Simulation summary

Compound; Symmetry; System; Functional; Result
Sr2OTe; R-3m; -; PET-MAD-S 1.6 (machine-learned potential); atomic volume 25.9 A^3/atom
LaSbAs2I2; Pmm2; at 4 GPa; PBE+D3(BJ); calculated energy band gap 0.00 eV